Calculated properties

Aluminum on the magnesium site (site 2 of 4) in Ca$_3$Mg$_7$Ag$_4$ in C2/m, monoclinic (substitution level 1/21) was studied in DFT-PBEsol, where its energy of substitution equals -0.05 eV.
Hf substituting for Ti in TiNb6Ga in Amm2 (1 in 4) was studied in HISS, where its electronic density of states near the Fermi level (within about 0.4 eV) equals 0.794 states/eV per atom.
Within DFT-r2SCAN, HfPtCd in P2$_1$/m, monoclinic is found to have a volume per atom of 18.5 Å³/atom.
Within DFT-PBEsol, Sc$_2$CoAl$_4$Ge$_2$ in I4/mmm, tetragonal is found to have a c$_{33}$ of 222.2 GPa, a c$_{44}$ of 51.01 GPa, a Poisson's ratio (Hill) of 0.243, a polycrystalline P-wave velocity of 6.522 km/s, a polycrystalline transverse sound velocity of 3.799 km/s and a Debye temperature derived from elastic moduli of 492.2 K.
the (100) Ti$_6$Ni$_2$N surface in C2/m, monoclinic (t$_{film}$ = 20.1 Å) was studied in DFT-r2SCAN, where its E$_{surf}$ equals 2.58 J/m².
A neutral zirconium self-interstitial in Zr$_5$Sn$_3$N in P6$_3$/mcm, hexagonal (relative to the pure elements, supercell of 36 atoms) was studied in DFT-HSE06 (remark: doubtful: it includes the strain energy of another functional's geometry), where its defect formation enthalpy ΔH$_f$ equals 5.14 eV.
In the lab, Sb2Te3 (R-3m) shows a band gap of 0.3 eV (300 K). Within r²SCAN+rVV10, rhombohedral Sb2Te3 in R-3m is found to have a theoretical widest band gap in the vicinity of the Fermi level of 0.271 eV and a theoretical HOMO-LUMO gap of 0.271 eV.
Within DFT-HSE06, Y2ScAu2 in P4/mbm is found to have an electronic density of states near the Fermi level (within about 0.4 eV) of 0.971 states/eV per atom.
Fe substituting for Mo in A15 Mo3Al in Pm-3n (4.17% Fe) was studied in DFT-PBEsol, where its electronic density of states near the Fermi level (within about 0.4 eV) equals 0.506 states/eV per atom.
A neutral La-on-Zn antisite in La3ZnO in Imma (30-atom cell) was studied in DFT (LDA), where its electronic density of states near the Fermi level (within about 0.4 eV) equals 0.738 states/eV per atom.
Within DFT-HSE06, the (11$\bar{2}$0) α-Zr$_2$N$_2$S surface (t$_{film}$ = 3.6 Å) is found to have a mean NN distance of 2.122 Å, a separation of the film's two opposite outermost atomic planes of 1.937 Å and a shortest nearest-neighbor distance of 1.972 Å.
Within DFT-HSE06, a neutral vanadium-site vacancy in NbVO$_5$ in P4/nmm, tetragonal (relative to the pure elements, supercell of 28 atoms) (remark: doubtful: it includes the strain energy of another functional's geometry) is found to have a defect formation enthalpy ΔH$_f$ of 17.12 eV.
TaMo3Se8 in Pmm2 was studied in r²SCAN+rVV10 (remark: doubtful: it includes the strain energy of another functional's geometry), where its ΔH$_f$ equals -0.79 eV per atom.
The (110) surface of TiRu2Ni3Al4 in P4mm (8.4 Å film) was studied in DFT-r2SCAN (remark: doubtful), where its electronic density of states near the Fermi level (within about 0.2 eV) equals 0.542 states/eV per atom.
Within DFT (LDA), the (001) Pb$_2$RuBiO$_6$ surface in P2$_1$/c, monoclinic (t$_{film}$ = 4.2 Å) (remark: not the ground state) is found to have a net magnetic moment μ of 0.00 μ_B/atom.
Ruthenium on the aluminum site in V$_3$Al in Pm$\bar{3}$n, cubic (substitution level 1/8) was studied in r²SCAN+rVV10 (remark: doubtful: it includes the strain energy of another functional's geometry), where its energy of substitution equals -0.73 eV.
Within DFT-r2SCAN, the (11-20) surface of MgCdZn3Te5 in R3m (4.4 Å film) is found to have an E$_{surf}$ of 0.25 J/m².
Within DFT-r2SCAN, the (100) Ba$_2$TaAs$_3$ surface in Cmcm, orthorhombic (t$_{film}$ = 12.8 Å) (remark: doubtful) is found to have an electronic density of states near the Fermi level (within about 0.2 eV) of 0.305 states/eV per atom.
Within DFT-PBEsol, Ti$_2$RhC in R$\bar{3}$m, rhombohedral is found to have a softest optical mode frequency at q = 0 (negative if unstable) of 88.85 1/cm.
Ag substituting for Au in AuCoS2 in P2/c (1 in 8) was studied in r²SCAN+SOC (remark: doubtful: it includes the strain energy of another functional's geometry), where its energy of substitution equals -0.12 eV.
Within sX-LDA, the (010) laurionite-type HPbOI surface (t$_{film}$ = 8.3 Å) is found to have a theoretical direct band gap of 3.383 eV.
A film with its surfaces parallel to the (001) planes of Zn$_3$In (~8 Å thick, outermost In replaced by Cd) was studied in HSE12s, where its theoretical E$_g$ equals 0.00 eV.
Within r²SCAN+SOC, NbMo$_3$ in P4/mmm, tetragonal is found to have an electronic density of states near the Fermi level (within about 0.4 eV) of 0.504 states/eV per atom.
Within DFT-r2SCAN, P substituting for As in BaRh2GaAs in I4mm (1 in 5) is found to have a cell parameter a of 4.179 Å, a lattice parameter c of 12.15 Å, an average distance from the impurity site to the 4 nearest atoms of 2.302 Å and a per-atom volume change ΔV/V$_0$ of -0.633 %.
TaNi$_2$Al$_3$ in P4/mmm, tetragonal was studied in DFT-PBEsol, where its electronic density of states near the Fermi level (within about 0.4 eV) equals 0.401 states/eV per atom.
A (100) film of WIr3 (about 9 Å thick ({0001} on the underlying hexagonal axes), with Co for the outermost Ir) was studied in DFT-PBEsol, where its net magnetic moment μ equals 0.40 μ_B/atom.
Pd$_3$Ag$_2$Sb in P2/m, monoclinic was studied in HISS, where its electronic density of states near the Fermi level (within about 0.4 eV) equals 0.294 states/eV per atom.
Within DFT-PBEsol, the (100) surface of LaNiRhSn2 in P4/nmm (6.6 Å film) is found to have an E$_{surf}$ of 1.32 J/m².
Within PET-MAD-S 1.6 (machine-learned potential), SrTaIr in P4/nmm, tetragonal is found to have an isotropic shear modulus μ (Hill approximation) of 31.44 GPa, a VRH-averaged elastic modulus E of 79.50 GPa, a c$_{11}$ of 148.8 GPa, a c$_{12}$ of 68.95 GPa, a c$_{13}$ of 35.92 GPa and a c$_{33}$ of 44.04 GPa.
the (101) MnCo$_5$ surface in P4/mmm, tetragonal (t$_{film}$ = 9.5 Å) was studied in DFT-PBEsol (remark: doubtful), where its E$_{surf}$ equals 3.05 J/m².
the (001) ordered Cs$_{0.5}$Li$_{0.5}$I surface in Immm, orthorhombic (t$_{film}$ = 8.6 Å) was studied in DFT-PBEsol, where its CBM depth below vacuum equals 2.12 eV.
Lu$_4$Te$_3$SO$_3$ in C2, monoclinic was studied in MACE-MPA-0 (machine-learned potential), where its ΔH$_f$ equals -2.38 eV per atom.